First-principles data

## MoO<sub>6</sub>Y<sub>2</sub> in #13, (013) slab, on: anion
r²SCAN+U results
adsorption energy of atomic hydrogen on a surface anion: -1.96 eV

## Ba7Ir2O13 in P-1, (001) surface, on: anion
DFT-r2SCAN results
adsorption energy of atomic hydrogen on a surface anion: -1.66 eV